DFT results

Task: estimate the a tunnelling model on r2SCAN (our DFT code, on VASP's structure) result for S for Si in plane 4 (site 6, with 4 Si as neighbours) at a contact of amorphous Ti0.50Si0.50 on Si, wide sample 8.
Answer: log₁₀ of the contact resistance-area product in Ω·cm² -9.40